First-principles data

Eu3AuO6 [P-1] by DFT-r2SCAN -> calculated least direct gap 0.16 eV, calculated band gap with spin-orbit coupling 0.11 eV
La2Y2CBi2 [I4/mmm] by r2SCAN+rVV10 (remark: metallic, and in good metals electrons carry most of the heat) -> bulk over shear modulus 2.19, longitudinal sound speed 3.79 km/s, transverse sound speed 2.02 km/s, mean sound speed 2.25 km/s, Debye temperature 220 K, minimum lattice thermal conductivity 0.47 W/(m K)
C18H16O5 [P-1] by r2SCAN+rVV10 -> mean electron mass 28.00 electron masses
C10H22Cl4N2Pd [P2_1/c] by DFT-HSE06 -> calculated band gap 3.58 eV
Sr2Pd2Ga [Immm] by DFT-r2SCAN -> width of hyperbolic range 0.00 eV, mean interband ε2 from 800 to 2500 nm 35
VS2F5 [P1] by r2SCAN+U+rVV10 -> plasma frequency 2.42 eV, rms Fermi velocity 2.78 ×10⁵ m/s, resistivity times mean free path 53.0 ×10⁻¹⁶ Ω m², lowest plasma frequency 0.06 eV, highest plasma frequency 4.18 eV, resistivity times mean free path along best axis 18.6 ×10⁻¹⁶ Ω m²
Mn2InO5 [Cmcm] by r2SCAN+U -> shear modulus 61.2 GPa, Young's modulus 162 GPa, Poisson ratio 0.32, density 5.28 g/cm³, hydrostatic bulk modulus 152 GPa, universal anisotropy index 0.60
Hf2VGa2 [P4/mbm] by DFT-r2SCAN -> nearest neighbours (Ga–Ga) 2.48 Å, nearest neighbours (Hf–Ga) 2.69 Å, nearest neighbours (V–Ga) 2.72 Å